## Li₂SrGeS₂Se₂ [C2, no. 5]
TM results
remark: doubtful: the cell isn't fully relaxed
volume: 22.0 Å³ per atom

## WSiC₂ [Pmc2₁, no. 26]
vdW-DF3-opt2 results
volume: 11.1 Å³ per atom

## Hf3FeAl4 [P4/mmm]
DFT (r2SCAN) results
volume: 16.7 Å³ per atom

## Hg5ZnS5Te [Cm]
DFT (PBEsol) results
volume: 25.8 Å³ per atom

## HgCd₃Se₂Te₂ [P3m1, no. 156]
DFT (PBEsol) results
volume: 31.2 Å³ per atom

## In3GaNP2As [Pm]
DFT (PBEsol) results
volume: 21.7 Å³ per atom

## GaBNAs [P6̄m2, no. 187]
HSE06+D3 results
volume: 16.7 Å³ per atom

## Ge₆SiC [P3m1, no. 156], +0.75% (0001) biaxial strain
DFT (r2SCAN) results
volume: 20.0 Å³ per atom

## Cd2HgMgSSe3 [Pm]
DFT (PBEsol) results
volume: 26.9 Å³ per atom

## MoRh [P-6m2]
DFT (PBEsol) results
volume: 14.3 Å³ per atom

## IrNbTaTi [F4̄3m, no. 216], -0.5% (001) biaxial strain
PET-MAD-S 1.6 (machine-learned potential) results
volume: 16.2 Å³ per atom

## BiZn₃Sr₃Na₃As₂ [Imm2, no. 44]
DFT (r2SCAN) results
volume: 26.5 Å³ per atom

## CoCuAl2 [Fm-3m]
hybrid DFT (HSE06) results
volume: 12.1 Å³ per atom

## Tl₃YAc₂Te₆ [C2/m, no. 12], +1% (010) biaxial strain
DFT (PBEsol) results
volume: 37.0 Å³ per atom

## FrInO2 [I-42d], -2% uniaxial strain along [100]
DFT (PBEsol) results
volume: 21.3 Å³ per atom

## half-Heusler SnCoTa
hybrid DFT (HSE06) results
volume: 17.0 Å³ per atom

## Zn₂CdBeTe₄ [R3m, no. 160]
DFT (r2SCAN) results
volume: 28.7 Å³ per atom

## Sn₂CaSrO₆ [Imm2, no. 44]
DFT (PBEsol) results
volume: 12.9 Å³ per atom

## In2PBi [I-42d]
DFT (r2SCAN) results
volume: 31.4 Å³ per atom

## Cu₂SiS₂Se [Imm2, no. 44]
PBEsol+D3 results
volume: 18.0 Å³ per atom

## HfTe [I4₁md, no. 109]
optB86b-vdW results
volume: 23.3 Å³ per atom

## Ca₄S₃Se [P4/mmm, no. 123]
DFT (PBEsol) results
volume: 23.1 Å³ per atom

## Pt2Pd3 [I4/mmm], +0.5% biaxial strain in the (110) plane
SevenNet-l3i5 (machine-learned potential) results
volume: 15.5 Å³ per atom

## RbVCl6 [R-3]
DFT (LDA) results
volume: 22.7 Å³ per atom